Computed values

| compound | space group | case | functional | remark | total magnetization of the cell [μB] | maximum site-projected spin moment [μB] |
|---|---|---|---|---|---|---|
| BeCdSeTe | P3m1, #156 | Sb replacing Te, 1 of 9 replaced | DFT (r2SCAN) | doubtful | 0.500 | 0.060 |